Simulation summary

Within hybrid DFT (HSE06), ScAcAgKSe4 (P2/m, no. 10) is found to have a mean atomic volume of 27.6 Å³/atom.

Within DFT (r2SCAN), GaRuSr2 (R3m, no. 160) (under biaxial strain of -1.5% in the (0001) plane) (remark: without LO-TO splitting) is found to have an ω_max(Γ) of 266 cm-1.

Pd3WSe5 (R3) was studied in DFT-PBEsol, where its density of states within about 0.2 eV of the Fermi energy equals 0.474 states/eV per atom, its polycrystalline shear modulus in the Voigt-Reuss-Hill approximation equals 19.53 GPa, its E_Hill equals 54.98 GPa, its elastic stiffness coefficient c11 equals 147.4 GPa, its elastic stiffness coefficient c12 equals 88.22 GPa and its elastic stiffness coefficient c13 equals 72.30 GPa.

BiSc2NaO6 (R3, no. 146) was studied in optPBE-vdW, where its me* equals 0.71 m0.

Nb2SrBa3O9 (P-3m1, no. 164) was studied in rev-vdW-DF2, where its calculated electronic band gap equals 3.01 eV.

ordered In0.4Al0.6N (R3m, no. 160) (under biaxial strain of +2% in the (0001) plane) was studied in DFT-PBEsol, where its E_strain equals 10.56 meV atom⁻¹ and its half-trace of the in-plane stress tensor (compression negative) equals 6.625 GPa.

AlCo3W2 (Cmmm, no. 65) (biaxially strained by -3.6% in the (001) plane, cell otherwise fixed) was studied in hybrid DFT (HSE06), where its calculated electronic band gap equals 0.00 eV.

Within r²SCAN+rVV10, CoNiS2 (P-4m2, no. 115) (remark: not the ground state) is found to have an enthalpy of formation of -0.42 eV atom⁻¹.

Zn2Hf2SO5 (P1) was studied in DFT (r2SCAN), where its me* equals 0.39 m0.

SnAlV2Ta2 (C2/m, no. 12) was studied in DFT (r2SCAN), where its mean atomic volume equals 16.3 Å³/atom.

Within DFT (r2SCAN), ordered Hf0.75Zr0.25O2 (Pm, no. 6) is found to have a mass density of 10.49 g cm⁻³, an average nearest-neighbor distance of 2.139 Å, a length of lattice vector a of 5.550 Å, a b-axis lattice constant of 3.325 Å, a lattice constant c of 6.476 Å and an angle between the a and c axes of the conventional cell of 90.11 °.

Within DFT (r2SCAN), SnBe2GeSb2As2 (C2, no. 5) is found to have a mean atomic volume of 23.9 Å³/atom.

GaAl2N3 (Imm2) (-1% biaxial strain in the (001) plane) was studied in DFT (r2SCAN), where its lowest Γ-point phonon frequency excluding acoustic modes (imaginary reported as negative) equals 220.4 cm-1, its κl,avg (300 K) equals 123.5 W/m·K and its orientation-averaged phonon thermal conductivity at 300 K for isotopically pure material equals 130.0 W/m·K.

Ca2Ba2SiGeSe8 (Pm, no. 6) was studied in hybrid DFT (HSE06) (remark: without LO-TO splitting), where its ω_max(Γ) equals 455 cm-1.

Within TASK, PtCa2Se (P4/mmm, no. 123) is found to have a me* of 0.23 m0.

Within DFT (r2SCAN), CoSn2 (I4/mcm) (-3% uniaxial strain along [110]) (remark: without LO-TO splitting) is found to have an ω_max(Γ) of 230 cm-1.

Within HISS, TaLi7O6 (R3, no. 146) (under biaxial strain of -2.4% in the (0001) plane) is found to have a calculated electronic band gap of 7.05 eV.

tetragonal CHN (under 4.5 GPa pressure) was studied in vdW-DF-C09, where its calculated Eg^dir equals 4.880 eV.

ordered Sn0.5Si0.5O2 (I-4, no. 82) (ε_[100] = -3.6%, uniaxial) was studied in DFT (LDA), where its mean atomic volume equals 15.6 Å³/atom.

CuCaTeF (P4/nmm, no. 129) was studied in DFT (LDA), where its mean atomic volume equals 17.3 Å³/atom.

Ga2PSb (R3m) (-2.4% uniaxial strain along [0001]) was studied in DFT-PBEsol, where its density of states within about 0.2 eV of the Fermi energy equals 0.042 states/eV per atom, its E_strain equals 5.418 meV atom⁻¹ and its σ (uniaxial, tension positive) equals -2.977 GPa.

aluminum monoxycarbide (Al2CO) (I-42d, no. 122) was studied in RPA@r²SCAN, where its energy difference ΔE with respect to the P-4m2 phase equals 1.66 meV atom⁻¹.

In6PSb5 (C222, no. 21) was studied in DFT (r2SCAN), where its longest In–neighbour distance in the first coordination sphere equals 2.847 Å.

CaSrBa2Te4 (Cmmm, no. 65) was studied in LDA (VWN) (remark: doubtful: it includes the strain energy of another functional's geometry), where its E_mix (ref. Ba3CaTe4 and Sr3CaTe4, both Cmmm) equals 29.05 meV atom⁻¹.

ZnCd4S2Se3 (R3m) was studied in DD-r²SCANH, where its calculated electronic band gap equals 1.96 eV.

Zn2Be2Te3S (Pm, no. 6) was studied in DFT-PBEsol (remark: doubtful), where its total (electronic + ionic) dielectric constant equals 10.5.

strontium hafnate (SrHfO3) (Cmcm, no. 63) (under biaxial strain of +3% in the (001) plane) was studied in DFT-PBEsol, where its total (electronic + ionic) dielectric constant equals 75.3. Experiment gives unstrained SrHfO3 (Pnma) a static permittivity of 31 (ceramic, at 1 MHz).

Ag4SiGeSe6 (Cm) was studied in PET-OMat-S (machine-learned potential), where its polycrystalline shear modulus in the Voigt-Reuss-Hill approximation equals 12.97 GPa, its E_Hill equals 35.57 GPa, its Hill-averaged Poisson ratio equals 0.371, its vL (polycrystal) equals 3.442 km/s, its speed of sound (shear waves, polycrystal) equals 1.560 km/s and its Debye temperature ΘD from the average sound velocity equals 176.5 K.

Within PET-MAD-S 1.6 (machine-learned potential), In3Ga3As4Bi2 (P3m1) is found to have an elastic stiffness coefficient c44 of 23.25 GPa, a Hill-averaged Poisson ratio of 0.287, a vL (polycrystal) of 3.683 km/s, a speed of sound (shear waves, polycrystal) of 2.013 km/s and a Debye temperature ΘD from the average sound velocity of 218.5 K.

Within PBEsol+SOC, IrRhMo2 (Pmmm, no. 47) is found to have a calculated electronic band gap of 0.00 eV.

Cu2BeGeSe4 (I-4, no. 82) was studied in hybrid DFT (HSE06), where its calculated electronic band gap equals 1.56 eV.

AlPdCaSi2 (I-4m2, no. 119) (under biaxial strain of +1.2% in the (100) plane) was studied in DFT-PBEsol, where its density of states within about 0.2 eV of the Fermi energy equals 0.220 states/eV per atom, its E_strain equals 3.100 meV atom⁻¹ and its half-trace of the in-plane stress tensor (compression negative) equals 2.387 GPa.